Calculated properties

r²SCAN gives tetragonal MgCu2VTe4 (I-42m) a calculated energy band gap of 0.00 eV. r2SCAN+D4 predicts that NaCuC2 (P4/mmm) (remark: doubtful) has a low-frequency dielectric constant of 6.4. MS1 predicts that tetragonal NbSiSb (P4/nmm) has a heat of formation of -0.42 eV per atom. PET-MAD-S 1.6 (machine-learned potential) gives rhombohedral FrRb2Ag3As2 (R-3m) a Voigt–Reuss–Hill shear modulus of 9.82 GPa, an E_Hill of 25.75 GPa, a C11 of 35.41 GPa, a C12 of 14.85 GPa, a C13 of 16.70 GPa and a C33 of 37.17 GPa. r²SCAN predicts that Ba2YPdO6 (Fm-3m) has a heat of formation of -2.39 eV per atom. GGA-PBEsol predicts that monoclinic Mn2SnSe4 (P2/m) (remark: doubtful: it relaxed to a cell whose proportions differ from the given one's by over 8%; without LO-TO splitting) has a maximum zone-center phonon frequency (no LO-TO splitting) of 224 cm-1. DD-PBE0 predicts that trigonal InGa3Te3S (P3m1) has a calculated energy band gap of 1.18 eV. GGA-PBEsol predicts that monoclinic Ca2Si3O8 (C2/m) (in the Ca2Ge3O8 lattice) has a wavenumber of the lowest-lying optical phonon at the Brillouin zone centre (negative if imaginary) of -165.4 cm-1, an average high-frequency dielectric constant of 3.368 and an isotropically averaged refractive index n(λ → ∞) of 1.835.